Computed values

1. Zr3Co (Cmcm): r²SCAN principal EFG component Vzz at the Co site 7.57 ×10²¹ V/m², electric field gradient asymmetry η at the cobalt nucleus 0.09, magnitude of the Co quadrupole coupling constant 76.9 MHz, frequency of the uppermost Co NQR line 16.5 MHz
2. TaPdP2 (Pnma): r²SCAN principal EFG component Vzz at the Ta site 5.39 ×10²¹ V/m², electric field gradient asymmetry η at the tantalum nucleus 0.59, magnitude of the Ta quadrupole coupling constant 413 MHz, frequency of the uppermost Ta NQR line 85.3 MHz
3. LiCuPa2Se6 (P1): r2SCAN+rVV10 principal EFG component Vzz at the Li site 0.039 ×10²¹ V/m², electric field gradient asymmetry η at the lithium nucleus 0.95, magnitude of the Li quadrupole coupling constant 0.037 MHz, frequency of the uppermost Li NQR line 0.021 MHz, principal EFG component Vzz at the Cu site 4.86 ×10²¹ V/m², electric field gradient asymmetry η at the copper nucleus 0.60
4. MgIr2B2 (Fddd): r²SCAN principal EFG component Vzz at the Mg site -1.40 ×10²¹ V/m², electric field gradient asymmetry η at the magnesium nucleus 0.87, magnitude of the Mg quadrupole coupling constant 6.73 MHz, frequency of the uppermost Mg NQR line 1.82 MHz, principal EFG component Vzz at the B site 1.81 ×10²¹ V/m², electric field gradient asymmetry η at the boron nucleus 0.86
5. CaMgCuGe2 (I-4m2): r²SCAN principal EFG component Vzz at the Ge site -6.99 ×10²¹ V/m², electric field gradient asymmetry η at the germanium nucleus 0.58, magnitude of the Ge quadrupole coupling constant 33.1 MHz, frequency of the uppermost Ge NQR line 5.37 MHz
6. Ba3Rh4Ga4 (I-43m): r²SCAN principal EFG component Vzz at the Ba site -15.3 ×10²¹ V/m², electric field gradient asymmetry η at the barium nucleus 0.00, magnitude of the Ba quadrupole coupling constant 87.1 MHz, frequency of the uppermost Ba NQR line 43.6 MHz, principal EFG component Vzz at the Rh site -5.57 ×10²¹ V/m², electric field gradient asymmetry η at the rhodium nucleus 0.00
7. AgTe2Cl (P21/c): r2SCAN+rVV10 principal EFG component Vzz at the Ag site -1.36 ×10²¹ V/m², electric field gradient asymmetry η at the silver nucleus 0.68, principal EFG component Vzz at the Cl site -6.40 ×10²¹ V/m², electric field gradient asymmetry η at the chlorine nucleus 0.45, magnitude of the Cl quadrupole coupling constant 12.6 MHz, frequency of the uppermost Cl NQR line 6.53 MHz
8. orthorhombic ErCrO3: r2SCAN+U principal EFG component Vzz at the Cr site 0.89 ×10²¹ V/m², electric field gradient asymmetry η at the chromium nucleus 0.46, magnitude of the Cr quadrupole coupling constant 3.24 MHz, frequency of the uppermost Cr NQR line 1.68 MHz